Simulation summary

formula	case	functional	remark	separation of the rhodium atom from its closest neighbor [Å]
an extra Rh atom in amorphous Zn2SiO4	charge +1, mean over cells' lowest sites	r2SCAN meta-GGA	this method missed its lab check; a learned potential made the glass	2.05